PBE gives monoclinic zinc metastannate (C2/m) (-1% uniaxial strain parallel to [010]) (remark: doubtful) a direction-averaged hole mass mh (harmonic mean) of 2.893 m₀.

r2SCAN predicts that tetragonal copper(I) vanadate (I4̄2m) has a direction-averaged hole mass mh (harmonic mean) of 1.855 m₀.

PBE gives rhombohedral InGaP₂ (R3m) (+1% equibiaxial strain in (0001)) a direction-averaged hole mass mh (harmonic mean) of 0.144 m₀, an E_strained − E_unstrained of 1.973 meV per atom and an average of the two in-plane principal stresses (tension taken as positive) of 1.385 GPa.

optB88-vdW gives monoclinic InTeI (P2₁/c) (using the AuTeI cell parameters) a direction-averaged hole mass mh (harmonic mean) of 0.491 m₀.